Calculated properties

Sr2FeSnO6 in Fm-3m by r²SCAN+U -> mean Bader charge (Sr) 1.64 e, mean Bader charge (Fe) 2.01 e, mean Bader charge (Sn) 2.56 e, mean Bader charge (O) -1.31 e
V4Zn in I4/mmm by r²SCAN -> mean Bader charge (V) 0.20 e, mean Bader charge (Zn) -0.79 e
LaHf2Zn9 in R-3m by r²SCAN -> mean Bader charge (La) 1.33 e, mean Bader charge (Hf) 1.18 e, mean Bader charge (Zn) -0.41 e
Zr3Ta in Pmmn by r²SCAN -> mean Bader charge (Zr) 0.58 e, mean Bader charge (Ta) -1.75 e
NbCoGa in P-62m by r²SCAN -> mean Bader charge (Nb) 1.04 e, mean Bader charge (Co) -0.82 e, mean Bader charge (Ga) -0.22 e
PdClF2 in P1 by r²SCAN -> mean Bader charge (Pd) 1.39 e, mean Bader charge (Cl) -0.21 e, mean Bader charge (F) -0.59 e
LaAg2Si2 in P4/nmm by r²SCAN -> mean Bader charge (La) 1.58 e, mean Bader charge (Ag) -0.56 e, mean Bader charge (Si) -0.23 e
YNb2Ge2 in I4/mmm by r²SCAN -> mean Bader charge (Y) 1.70 e, mean Bader charge (Nb) 0.52 e, mean Bader charge (Ge) -1.37 e